Simulation summary

When MnFeCu2Te4 in No. 111 is calculated with N12 (remark: not the ground state), the density of states within about 0.4 eV of the Fermi energy is 0.757 states/eV per atom, the DOS spin polarization near EF is -2.64 %, the max. atomic spin moment ms is 2.813 Bohr magnetons, the magnetocrystalline anisotropy energy (MAE, easy axis positive) is 0.453 meV/atom, the magnetocrystalline anisotropy energy density (positive for an easy axis) is 3.201 MJ/m³ and the local orbital moment on the most magnetic species is 0.081 Bohr magnetons.
When In(Ag) in AgCuSn in No. 216 (1/8 substitution) is calculated with HSE06, the density of states within about 0.4 eV of the Fermi energy is 0.325 states/eV per atom.
When Fe(Cu) (site 3 of 3) in Mg3IrCu2 in No. 164 (1/12 substitution) is calculated with LDA (remark: doubtful), the density of states within about 0.4 eV of the Fermi energy is 0.423 states/eV per atom.
We ran r²SCAN+SOC on La2Sb in Pnma and found that its density of states within about 0.4 eV of the Fermi energy is 1.031 states/eV per atom.
We ran PBEsol on inverse Heusler Fe2CoGe (remark: doubtful: the average over energy may be far from the value at the Fermi level itself, and can even change the other way) and found that its density of states within about 0.4 eV of the Fermi energy is 0.631 states/eV per atom and its DOS spin polarization near EF is -4.09 %.
When C substituting for N (site 3 of 4) in Ga3Al3N4P2 in P3m1 (1 in 12) is calculated with r²SCAN+SOC, the density of states within about 0.4 eV of the Fermi energy is 0.053 states/eV per atom.
We ran HSE12s on Ga(Mg) in Mg2In3MnS8 in No. 166 (1/4 substitution) and found that its density of states within about 0.4 eV of the Fermi energy is 0.110 states/eV per atom, its DOS spin polarization near EF is 98.75 %, its total spin magnetic moment of the cell is 9 Bohr magnetons and its max. atomic spin moment ms is 4.596 Bohr magnetons.
We ran r2SCAN on Hf substituting for Ca in Ca2Rh3CuSb4 in C222 (1 in 6) and found that its density of states within about 0.4 eV of the Fermi energy is 0.487 states/eV per atom.
When Ti8Ir2AgAu in No. 139 is calculated with r2SCAN, the density of states within about 0.4 eV of the Fermi energy is 0.521 states/eV per atom and the alloy formation enthalpy from the P4/mmm parent compounds Ti4IrAu and Ti4IrAg is -3.819 meV/atom.
When neutral V(Ag) in Ca2AgGa5 in No. 11 (simulation box of 32 atoms) is calculated with rev-vdW-DF2, the density of states within about 0.4 eV of the Fermi energy is 0.328 states/eV per atom.
We ran optB88-vdW on AgSn2TeSe3 in R-3m and found that its density of states within about 0.4 eV of the Fermi energy is 0.407 states/eV per atom.
We ran HSE06 on neutral V(Al) (site 2 of 3) in Ba2Ag3ZnAl4 in No. 115 (simulation box of 40 atoms) (remark: doubtful: the average over energy may be far from the value at the Fermi level itself, and can even change the other way) and found that its density of states within about 0.4 eV of the Fermi energy is 0.503 states/eV per atom.
When Mg2Ag5Cu in No. 55 is calculated with vdW-DF3-opt2, the density of states within about 0.4 eV of the Fermi energy is 0.291 states/eV per atom.
When Sr4Pd5Zn3 in P-6m2 is calculated with HSE06, the density of states within about 0.4 eV of the Fermi energy is 0.311 states/eV per atom.
We ran HSEsol on IrRhCuSi in F-43m and found that its density of states within about 0.4 eV of the Fermi energy is 0.234 states/eV per atom.
We ran HSE06 on Sn substituting for Al in Ta5AlSi2 in Fmmm (1 in 4) and found that its density of states within about 0.4 eV of the Fermi energy is 0.226 states/eV per atom.
We ran r2SCAN on Au(Si) (next to 6 Co and 3 Ti) in TiCoSi in No. 189 (16.7% Au doping) (remark: doubtful: the average over energy may be far from the value at the Fermi level itself, and can even change the other way) and found that its density of states within about 0.4 eV of the Fermi energy is 0.689 states/eV per atom.
When In9Sn2Bi in P4/mmm is calculated with PBEsol, the density of states within about 0.4 eV of the Fermi energy is 0.505 states/eV per atom.
We ran HSE06 on WMoNi2 in P4/mmm and found that its density of states within about 0.4 eV of the Fermi energy is 0.659 states/eV per atom.
When TaNb6C3N4 in Cm is calculated with vdW-DF, the density of states within about 0.4 eV of the Fermi energy is 0.481 states/eV per atom.
When Si(Sn) in Co4Ga3Sn in No. 166 (1/4 substitution) is calculated with r2SCAN (remark: doubtful), the density of states within about 0.4 eV of the Fermi energy is 0.352 states/eV per atom, the DOS spin polarization near EF is 17.46 %, the total spin magnetic moment of the cell is 8.543 Bohr magnetons and the max. atomic spin moment ms is 0.938 Bohr magnetons.
When Ba8Pt2Pd3 in No. 12 is calculated with r²SCAN+SOC, the density of states within about 0.4 eV of the Fermi energy is 0.523 states/eV per atom.
When Si(C) (site 5 of 5) in TaNb9C5 in No. 156 (6.67% Si doping) is calculated with PBEsol, the density of states within about 0.4 eV of the Fermi energy is 0.527 states/eV per atom.
We ran r2SCAN on Rb2AgBr3Cl in No. 38 and found that its density of states within about 0.4 eV of the Fermi energy is 0.343 states/eV per atom.
When Pb(Nb) in A15 Nb3Pt (16.7% Pb doping) is calculated with OFR2, the density of states within about 0.4 eV of the Fermi energy is 0.865 states/eV per atom.
When SrIrSi in No. 129 is calculated with optPBE-vdW, the density of states within about 0.4 eV of the Fermi energy is 0.489 states/eV per atom.
We ran r²SCAN-L on Ni substituting for Ir in SrCaIr2Si2 in P4mm (1 in 8) and found that its density of states within about 0.4 eV of the Fermi energy is 0.488 states/eV per atom.
We ran WC on Ca2Pd4AgSb3 in P-4m2 and found that its density of states within about 0.4 eV of the Fermi energy is 0.450 states/eV per atom.
We ran r2SCAN on Ru2IrCo2 in No. 8 and found that its density of states within about 0.4 eV of the Fermi energy is 1.123 states/eV per atom, its DOS spin polarization near EF is -18.79 % and its max. atomic spin moment ms is 1.872 Bohr magnetons.
We ran optB88-vdW on a neutral Pt vacancy in BaPt4In in F-43m (24-atom cell) and found that its density of states within about 0.4 eV of the Fermi energy is 0.429 states/eV per atom.
When MnGa2SbO8 in No. 65 is calculated with r²SCAN+rVV10 (remark: doubtful: the average over energy may be far from the value at the Fermi level itself, and can even change the other way), the density of states within about 0.4 eV of the Fermi energy is 0.257 states/eV per atom.
When Zr3Pt3Al2Ga in No. 38 is calculated with mTASK, the density of states within about 0.4 eV of the Fermi energy is 0.298 states/eV per atom.